Task: estimate the r2SCAN+rVV10 result for Tb-doped, O-deficient tetragonal Hf0.5Zr0.5O2 (P42/nmc) with Tb on 18.8% of cation sites and compensating vacancies on 4.69% of O sites (stress-free, one quasi-random Hf13Zr13Tb6O61 cell) (remark: the tetragonal cell is distorted, and is tetragonal only on average; nearer to cubic than to tetragonal).
Answer: effective coordination number of Tb 7.3, mean bond length of Tb 2.343 Å, effective coordination number of Hf 6.8, mean bond length of Hf 2.136 Å, effective coordination number of Zr 6.8 and mean bond length of Zr 2.156 Å